DFT results

According to r²SCAN ΔSCF on HSE06 geometries, a Si atom (bonded to 4 O at 1.57 to 1.74 Å; 2.3 Å from the defect's centre; 2.3 Å into the amorphous SiO2 from the interface) at interstitial H (charge +1; 1.2 Å into the amorphous SiO2 from the interface) in a stack of (110)Si/SiO2 structure (remark: atoms' shifts narrowly missed their lab check; one small model of the interface; the frozen core made Si's shifts 12% too large in test molecules) has a Si 2p core-level shift relative to the same atom in the defect-free structure of 1.37 eV.